DFT results

1. FeNi3P2 (space group C2/c, #15): DFT-LDA mean density of states in a window of roughly ±0.4 eV centred on EF 0.471 states/eV per atom
2. BaPdZn2 (space group Cmcm, #63): r2SCAN+SOC (remark: doubtful: it includes the strain energy of another functional's geometry) enthalpy of formation -0.47 eV atom⁻¹
3. CoNi13Ge2 (space group P-6m2, #187): PBEsol+DMFT long-time d-shell moment in the paramagnet (maximum over sites) 1.222 μ_B, largest unscreened (instantaneous) d-shell local moment 1.735 μ_B
4. ZrTiTa2Sn2Te12 (space group P1, #1): rev-vdW-DF2 calculated band-gap energy 0.00 eV